Compound	Symmetry	System	Functional	Result
Br2NbO	C2, no. 5	gap: HSE06, wavelength: 435, thickness: 500	r2SCAN+D4 with independent particles and HSE06's gap	ε∞ (IPA) 5.49
SeTe	P3121, no. 152	-	r2SCAN with independent particles and optB86b-vdW's gap	ε∞ (IPA) 35.59; variation of the optical absorption onset with polarisation 0.24 eV
AsCdRb	P4/nmm, no. 129	-	r2SCAN+rVV10 with independent particles and r2SCAN+rVV10's gap	ε∞ (IPA) 9.49; variation of the optical absorption onset with polarisation 0.62 eV
BrOSc	Pmmn, no. 59	-	r2SCAN+rVV10 with independent particles and HSE06's gap	ε∞ (IPA) 3.76; Abbe number 30.3; variation of the optical absorption onset with polarisation 0.28 eV; photovoltaic efficiency limit for an absorber thickness of 500 nm 0.0 %; linear absorption coefficient at a wavelength of 589 nm 0.00 per μm
K2Mg2O6Te	C2/m, no. 12	-	r2SCAN with independent particles and HSE06's gap	ε∞ (IPA) 2.83; Abbe number 50.5; variation of the optical absorption onset with polarisation 0.14 eV; photovoltaic efficiency limit for an absorber thickness of 500 nm 0.0 %; linear absorption coefficient at a wavelength of 589 nm 0.00 per μm
SrAs	P-62m	-	r2SCAN+rVV10 with independent particles and r2SCAN+rVV10's gap	ε∞ (IPA) 8.13; variation of the optical absorption onset with polarisation 0.17 eV
KCuCO3	P21/m	-	r2SCAN+rVV10 with independent particles and HSE06's gap	ε∞ (IPA) 3.19; Abbe number 19.6; variation of the optical absorption onset with polarisation 1.01 eV; linear absorption coefficient at a wavelength of 589 nm 0.00 per μm
Ge3Mo3O16Zn4	Pmc21, no. 26	-	r2SCAN with independent particles and HSE06's gap	ε∞ (IPA) 5.17; Abbe number 13.8; variation of the optical absorption onset with polarisation 0.05 eV; photovoltaic efficiency limit for an absorber thickness of 500 nm 3.3 %; linear absorption coefficient at a wavelength of 589 nm 0.00 per μm